Compound; Space group; Functional; Result
KLi2Bi3S6; C2/m; r2SCAN; "electron occupation of the 3p subshell per potassium atom 6.0; DOS-weighted average of E − E_VBM over occupied K 3p states -13.00 eV; electron occupation of the 6s subshell per bismuth atom 2.0; DOS-weighted average of E − E_VBM over occupied Bi 6s states -9.84 eV; electron occupation of the 6p subshell per bismuth atom 2.2; electron occupation of the 3p subshell per sulfur atom 4.9"
orthorhombic cesium copper fluoride CsCuF₅; Immm; r2SCAN; "electron occupation of the 5p subshell per cesium atom 6.0; DOS-weighted average of E − E_VBM over occupied Cs 5p states -4.06 eV; electron occupation of the 3d subshell per copper atom 8.6; DOS-weighted average of E − E_VBM over occupied Cu 3d states -3.99 eV; electron occupation of the 2p subshell per fluorine atom 5.5; DOS-weighted average of E − E_VBM over occupied F 2p states -1.78 eV"
orthorhombic zirconium ruthenium germanide ZrRuGe₂; Pbam; r2SCAN; "electron occupation of the 4d subshell per zirconium atom 3.1; occupied Zr 4d band center relative to the Fermi level -2.68 eV; electron occupation of the 4d subshell per ruthenium atom 7.4; occupied Ru 4d band center relative to the Fermi level -2.84 eV; electron occupation of the 4s subshell per germanium atom 1.3; occupied Ge 4s band center relative to the Fermi level -9.34 eV"
triclinic PdTeICl; P1̄; r²SCAN+rVV10; "electron occupation of the 4d subshell per palladium atom 9.1; DOS-weighted average of E − E_VBM over occupied Pd 4d states -2.97 eV; electron occupation of the 5s subshell per tellurium atom 1.9; DOS-weighted average of E − E_VBM over occupied Te 5s states -11.30 eV; electron occupation of the 5p subshell per tellurium atom 3.6; DOS-weighted average of E − E_VBM over occupied Te 5p states -3.70 eV"
triclinic C₂₉H₂₉NO₈S₂; P1; r²SCAN+rVV10; "electron occupation of the 2p subshell per nitrogen atom 3.6; DOS-weighted average of E − E_VBM over occupied N 2p states -4.58 eV; electron occupation of the 3p subshell per sulfur atom 1.5; DOS-weighted average of E − E_VBM over occupied S 3p states -7.05 eV"
orthorhombic intermetallic CaPdGa₂Al; Imm2; r2SCAN; "electron occupation of the 3p subshell per aluminum atom 2.1; occupied Al 3p band center relative to the Fermi level -3.41 eV"
β-molybdenum digermanide; -; r2SCAN; "electron occupation of the 4d subshell per molybdenum atom 5.5; occupied Mo 4d band center relative to the Fermi level -2.64 eV; electron occupation of the 4s subshell per germanium atom 1.3; occupied Ge 4s band center relative to the Fermi level -9.02 eV; electron occupation of the 4p subshell per germanium atom 2.6; occupied Ge 4p band center relative to the Fermi level -4.39 eV"
orthorhombic intermetallic VMoCr₁₄; Cmmm; r2SCAN; "electron occupation of the 3d subshell per vanadium atom 3.9; occupied V 3d band center relative to the Fermi level -1.48 eV; electron occupation of the 4d subshell per molybdenum atom 5.3; occupied Mo 4d band center relative to the Fermi level -2.58 eV; electron occupation of the 3d subshell per chromium atom 5.0; occupied Cr 3d band center relative to the Fermi level -2.16 eV"
monoclinic C₄H₆CuN₆S₂; P2₁/c; r²SCAN+rVV10; "electron occupation of the 3d subshell per copper atom 9.4; DOS-weighted average of E − E_VBM over occupied Cu 3d states -2.85 eV; electron occupation of the 2p subshell per carbon atom 2.2; DOS-weighted average of E − E_VBM over occupied C 2p states -6.30 eV; electron occupation of the 2p subshell per nitrogen atom 3.5; DOS-weighted average of E − E_VBM over occupied N 2p states -5.81 eV"
rhombohedral platinum titanium telluride PtTi₃Te₆; R3̄; r2SCAN; "electron occupation of the 5d subshell per platinum atom 9.1; occupied Pt 5d band center relative to the Fermi level -3.68 eV; electron occupation of the 3d subshell per titanium atom 2.9; occupied Ti 3d band center relative to the Fermi level -2.33 eV; electron occupation of the 5s subshell per tellurium atom 1.8; occupied Te 5s band center relative to the Fermi level -11.84 eV"
monoclinic intermetallic NiPtZn; C2/m; r2SCAN; "electron occupation of the 3d subshell per nickel atom 8.9; occupied Ni 3d band center relative to the Fermi level -1.67 eV; electron occupation of the 5d subshell per platinum atom 9.2; occupied Pt 5d band center relative to the Fermi level -3.50 eV; electron occupation of the 3d subshell per zinc atom 10; occupied Zn 3d band center relative to the Fermi level -7.27 eV"
ScMgSn4; I4/mcm; r2SCAN; "electron occupation of the 3d subshell per scandium atom 1.9; occupied Sc 3d band center relative to the Fermi level -1.69 eV; electron occupation of the 5s subshell per tin atom 1.6; occupied Sn 5s band center relative to the Fermi level -7.03 eV; electron occupation of the 5p subshell per tin atom 2.8; occupied Sn 5p band center relative to the Fermi level -2.55 eV"
cubic intermetallic Y₁₂Ni₆Ga; Im3̄; r2SCAN; "electron occupation of the 4d subshell per yttrium atom 2.1; occupied Y 4d band center relative to the Fermi level -1.54 eV; electron occupation of the 3d subshell per nickel atom 8.9; occupied Ni 3d band center relative to the Fermi level -2.04 eV; electron occupation of the 4s subshell per gallium atom 1.3; occupied Ga 4s band center relative to the Fermi level -5.90 eV"
orthorhombic sodium manganese arsenide Na₃MnAs₂; Ibam; r2SCAN; "electron occupation of the 3d subshell per manganese atom 5.5; occupied Mn 3d band center relative to the Fermi level -3.26 eV; electron occupation of the 4s subshell per arsenic atom 1.8; occupied As 4s band center relative to the Fermi level -10.32 eV; electron occupation of the 4p subshell per arsenic atom 4.5; occupied As 4p band center relative to the Fermi level -2.07 eV"
hexagonal sodium calcium antimonide NaCaSb; P6̄2m; r²SCAN+rVV10; "electron occupation of the 5s subshell per antimony atom 1.7; DOS-weighted average of E − E_VBM over occupied Sb 5s states -8.33 eV; electron occupation of the 5p subshell per antimony atom 4.9; DOS-weighted average of E − E_VBM over occupied Sb 5p states -1.41 eV"
monoclinic C₁₀H₂I₂O₂S₂; P2₁/c; r²SCAN+rVV10; "electron occupation of the 2p subshell per carbon atom 2.5; DOS-weighted average of E − E_VBM over occupied C 2p states -5.21 eV; electron occupation of the 1s subshell per hydrogen atom 0.6; DOS-weighted average of E − E_VBM over occupied H 1s states -6.54 eV; electron occupation of the 2p subshell per oxygen atom 4.6; DOS-weighted average of E − E_VBM over occupied O 2p states -3.74 eV"
triclinic C₁₀H₈CuN₂O₆PV; P1̄; r²SCAN+rVV10; "electron occupation of the 3d subshell per vanadium atom 3.0; DOS-weighted average of E − E_VBM over occupied V 3d states -3.63 eV; electron occupation of the 2p subshell per carbon atom 2.7; DOS-weighted average of E − E_VBM over occupied C 2p states -5.23 eV; electron occupation of the 3p subshell per phosphorus atom 1.0; DOS-weighted average of E − E_VBM over occupied P 3p states -5.97 eV"
orthorhombic intermetallic YNiIn; Pnma; r2SCAN; "electron occupation of the 4d subshell per yttrium atom 2.1; occupied Y 4d band center relative to the Fermi level -2.20 eV; electron occupation of the 3d subshell per nickel atom 8.9; occupied Ni 3d band center relative to the Fermi level -1.77 eV; electron occupation of the 5s subshell per indium atom 1.2; occupied In 5s band center relative to the Fermi level -6.12 eV"
monoclinic intermetallic Ba₃Pd₂Au₄; C2/m; r2SCAN; "electron occupation of the 5p subshell per barium atom 6.0; occupied Ba 5p band center relative to the Fermi level -13.71 eV; electron occupation of the 4d subshell per palladium atom 9.6; occupied Pd 4d band center relative to the Fermi level -2.19 eV; electron occupation of the 5d subshell per gold atom 9.8; occupied Au 5d band center relative to the Fermi level -4.35 eV"
TaMo2; P-3m1; r2SCAN; "electron occupation of the 5d subshell per tantalum atom 3.9; occupied Ta 5d band center relative to the Fermi level -2.31 eV; electron occupation of the 4d subshell per molybdenum atom 5.2; occupied Mo 4d band center relative to the Fermi level -2.36 eV"
rhombohedral EuGa₂Sb₂O₇; R32; r2SCAN; "electron occupation of the 4p subshell per gallium atom 0.8; DOS-weighted average of E − E_VBM over occupied Ga 4p states -7.02 eV; electron occupation of the 5s subshell per antimony atom 1.4; DOS-weighted average of E − E_VBM over occupied Sb 5s states -9.36 eV; electron occupation of the 5p subshell per antimony atom 1.6; DOS-weighted average of E − E_VBM over occupied Sb 5p states -6.46 eV"
KCo3Fe(PO4)3; Pnnm; r²SCAN+U; "electron occupation of the 3p subshell per potassium atom 6.0; DOS-weighted average of E − E_VBM over occupied K 3p states -12.87 eV; electron occupation of the 3d subshell per cobalt atom 7.2; DOS-weighted average of E − E_VBM over occupied Co 3d states -3.56 eV; electron occupation of the 3d subshell per iron atom 6.2; DOS-weighted average of E − E_VBM over occupied Fe 3d states -3.34 eV"
Na2C6O6S2Cl4·2H2O; P21/c; r²SCAN+rVV10; "electron occupation of the 1s subshell per hydrogen atom 0.4; DOS-weighted average of E − E_VBM over occupied H 1s states -7.41 eV; electron occupation of the 2p subshell per carbon atom 2.5; DOS-weighted average of E − E_VBM over occupied C 2p states -5.29 eV; electron occupation of the 2p subshell per oxygen atom 4.9; DOS-weighted average of E − E_VBM over occupied O 2p states -3.70 eV"
triclinic C₁₆H₁₉ClO₂S; P1̄; r²SCAN+rVV10; "electron occupation of the 2p subshell per carbon atom 2.8; DOS-weighted average of E − E_VBM over occupied C 2p states -4.91 eV; electron occupation of the 1s subshell per hydrogen atom 0.7; DOS-weighted average of E − E_VBM over occupied H 1s states -5.09 eV; electron occupation of the 2p subshell per oxygen atom 4.5; DOS-weighted average of E − E_VBM over occupied O 2p states -4.13 eV"